Computed values

V_O with 2 added F near the a-Al2O3/a-InGaZnO4 interface (a-InGaZnO4 side of interface 1, d = 1.5 Å) was studied in DFT-r2SCAN (remark: one site in one model; a nearby site is lower; a lower state of another sort isn't counted; a lower structure may be missing; not checked against measurements), where its binding energy relative to 2 separated F interstitials 6.3 Å deep in amorphous InGaZnO4 (positive for binding), with the Fermi level at the a-InGaZnO4 VBM equals 0.67 eV and its dissociation energy into 2 separate interstitial F atoms 6.3 Å into amorphous InGaZnO4 (positive if bound), Fermi level at midgap in amorphous InGaZnO4 equals 2.23 eV.